Calculated properties

Calculations on rutile tungsten(IV) oxide (+0.5% isotropic strain within the (100) plane) with DFT-r2SCAN yield an electronic density of states near the Fermi level (within about 0.2 eV) of 0.252 states/eV per atom, an isotropically averaged Drude plasma energy of 4.094 eV, an orientation-averaged ρλ product of 17.14 10⁻¹⁶ Ω m², a strain energy per atom of 0.622 meV/atom and a ⟨σ_∥⟩ (tension positive) of 1.835 GPa. Calculations on NiPt5Fe2 (space group I4/mmm, No. 139) (-3.6% isotropic strain within the (001) plane) with DFT-PBEsol yield an electronic density of states near the Fermi level (within about 0.2 eV) of 1.078 states/eV per atom, a spin polarisation near the Fermi level of -54.82 %, a highest spin magnetic moment among all atomic sites of 3.107 μB, a strain energy per atom of 44.38 meV/atom and a ⟨σ_∥⟩ (tension positive) of -15.56 GPa. Calculations on Cu2As (space group Fm-3m, No. 225) with DFT (LDA) yield an electronic density of states near the Fermi level (within about 0.2 eV) of 0.369 states/eV per atom and a mean magnitude of the group velocity on the Fermi surface of 8.371 10⁵ m/s. With LAK, we obtain for WAlC2 (space group P3m1) an electronic density of states near the Fermi level (within about 0.2 eV) of 0.428 states/eV per atom and a mean magnitude of the group velocity on the Fermi surface of 3.042 10⁵ m/s. With BLYP, we obtain for PdAuCoSn2 (space group P3m1, No. 156) an electronic density of states near the Fermi level (within about 0.2 eV) of 0.717 states/eV per atom. With WC, we obtain for ZrTiGe (space group P-62m, No. 189) an electronic density of states near the Fermi level (within about 0.2 eV) of 0.655 states/eV per atom. With OFR2, we obtain for Ni4AuSn3 (space group P4/mmm) (on the lattice of Ni4AuGa3) an electronic density of states near the Fermi level (within about 0.2 eV) of 0.376 states/eV per atom. Calculations on V3W (space group Cmcm, No. 63) with DFT-r2SCAN yield an electronic density of states near the Fermi level (within about 0.2 eV) of 1.272 states/eV per atom. Calculations on Ti3MoSi2 (space group Fmm2, No. 42) (uniaxial strain ε = -1% along [010]) with DFT-HSE06 yield an electronic density of states near the Fermi level (within about 0.2 eV) of 0.566 states/eV per atom, a strain energy per atom of 1.327 meV/atom and a uniaxial tensile stress (negative in compression) of -3.037 GPa. Calculations on TaRu5 (space group Cmmm, No. 65) (at the lattice parameters of TaNi5) with r²SCAN+rVV10 yield an electronic density of states near the Fermi level (within about 0.2 eV) of 0.724 states/eV per atom. Calculations on Hf2ZnN (space group R-3m, No. 166) with r²SCAN+D3(BJ)-ATM yield an electronic density of states near the Fermi level (within about 0.2 eV) of 0.348 states/eV per atom and a mean magnitude of the group velocity on the Fermi surface of 4.970 10⁵ m/s. Calculations on Sr2LuWO6 (space group C2/m, No. 12) (shear strain of +6.75% between the [100] and [010] directions) with optB88-vdW yield an electronic density of states near the Fermi level (within about 0.2 eV) of 0.371 states/eV per atom, a strain energy per atom of 9.553 meV/atom and a shear stress of 3.835 GPa.